formula; symmetry; system; functional; remark; net spin on the atom (in its Voronoi cell) [electrons]
baddeleyite-type hafnia; -; (La_Hf–Lu_Hf) defect complex, charge -1, spin 1/2, about C1 symmetry, nucleus: Lu with 7 O at 2.13 to 2.47 Å, part of the defect, 2.14 Å from the atom with the most spin; PBEsol on HSE06 geometries; this charge is never the stable one; 0.009
4H-SiC; P63mc; interstitial Ir, 4H polytype, charge +2, spin 1/2, about Cs symmetry, nucleus: Ir with 6 C at 2.17 to 2.36 Å and 5 Si at 2.18 to 2.63 Å, part of the defect and with the most spin; PBEsol on HSE06 geometries; "this charge is never the stable one; sensitive to the k-mesh"; 0.369